First-principles data

BiCaSbO<sub>6</sub> (space group P-31c) | r2SCAN | elastic constant (C11) 229 GPa | elastic constant (C12) 112 GPa | elastic constant (C13) 54.9 GPa | elastic constant (C33) 101 GPa | elastic constant (C44) 44.8 GPa | elastic constant (C15) 8.8 GPa